WTa3Co7Cu (P3m1) by DFT (r2SCAN) (remark: doubtful: it includes the strain energy of another functional's geometry) → energy of formation -0.02 eV/atom
SrCu2GeS4 (P3221) by DFT (r2SCAN) → energy of formation -0.96 eV/atom
InYTe2 (P4/mmm) by DFT (r2SCAN) → energy of formation -0.93 eV/atom
In5GaS8 (I-4) by hybrid DFT (HSE06) (remark: doubtful: it includes the strain energy of another functional's geometry) → energy of formation -0.54 eV/atom
La6GeBi2 (Amm2) by r2SCAN+D3(BJ) → energy of formation -0.84 eV/atom
Y4RuNi3 (I4/mmm), ordered I4/mmm structure with 50% unlike-atom pairs by OFR2 (remark: doubtful: it includes the strain energy of another functional's geometry) → energy of formation -0.34 eV/atom
Sr2CaSn3O9 (Pm) by DFT (LDA) (remark: doubtful: it includes the strain energy of another functional's geometry) → energy of formation -2.70 eV/atom
IrCu6 (Fmmm) by MACE-MPA-0 (machine-learned potential) → energy of formation 0.09 eV/atom
NbTa3B4 (Pmm2) by r2SCAN+rVV10 (remark: doubtful: it includes the strain energy of another functional's geometry) → energy of formation -0.87 eV/atom
C7H4Br2Se (P21/m) by MS-PBEl (remark: doubtful: it includes the strain energy of another functional's geometry) → energy of formation 0.17 eV/atom
Ga2AlPSe3 (Cm) by MS2 (remark: doubtful: it includes the strain energy of another functional's geometry) → energy of formation -0.65 eV/atom
ordered In0.6Al0.4Sb0.4As0.6 (Imm2) by DFT (PBEsol) → energy of formation -0.18 eV/atom
V3Ag (Pm-3m) by DFT (LDA) → energy of formation 0.34 eV/atom
Ag2CuAl6 (Immm) by MACE-MPA-0 (machine-learned potential) → energy of formation -0.06 eV/atom
Rh3ReAs4 (Pm) by MS-PBEl → energy of formation -0.38 eV/atom
ordered Al0.8Ga0.2P (I-4) by PBEsol+D3 → energy of formation -0.53 eV/atom
Ba2AlNbO6 (Fm-3m) by DFT (LDA) (remark: doubtful: it includes the strain energy of another functional's geometry) → energy of formation -3.35 eV/atom
HgGeS (Pmn21) by PET-OMAD-S (machine-learned potential) → energy of formation -0.17 eV/atom
Ti4MoGeSi2 (Cmcm) by hybrid DFT (HSE06) (remark: doubtful: it includes the strain energy of another functional's geometry) → energy of formation -0.52 eV/atom
Hf2NbMn3 (R-3m) by optB86b-vdW → energy of formation -0.19 eV/atom
C34H24O2 (C2/c) by r2SCAN+D4 → energy of formation -0.07 eV/atom
Nb3Mo5 (Imm2) by PET-OMAD-S (machine-learned potential) → energy of formation -0.09 eV/atom
CaLaGa4 (F-43m) by MACE-MPA-0 (machine-learned potential) → energy of formation -0.52 eV/atom
RuCo3NiAg3 (P1), ordered P1 structure with 40% unlike-atom pairs by hybrid DFT (HSE06) (remark: doubtful: it includes the strain energy of another functional's geometry) → energy of formation 0.25 eV/atom